Within DD-PBE0 on HSE06 geometries, the N_O–V_Y pair in C-type O3Y2 (charge -3, spin 1/2, on the Y site with 6 O at a mean 2.28 Å, about C1 symmetry, nucleus: N with 3 Y at 2.22 to 2.31 Å, part of the defect and with the most spin) is found to have a ¹⁴N Fermi contact hyperfine constant of 17.0 MHz, an axial part b of the ¹⁴N hyperfine interaction (A∥ = a_iso + 2b) of 36.0 MHz, a ¹⁴N nuclear quadrupole coupling constant of 6.81 MHz and a Voronoi spin population of the atom of 0.908 electrons.

Within PBE0-D3(BJ)/SMD//B3LYP-D4, the rupture of the Si–N linkage of Si(NHSiH3)2(NH2)-NHSiH3, a molecular model of silicon nitride, by HF together with HCl in aqueous medium (3 additional explicit water molecules, 1 M preassociated etchant, associative pathway) (remark: this method missed its lab check) is found to have a TS3 free energy vs. free reactants (Si-N bond rupture, 25 °C) of -46.5 kJ mol⁻¹ and a ΔGPC relative to isolated reactants (T = 25 °C) of -101.2 kJ mol⁻¹.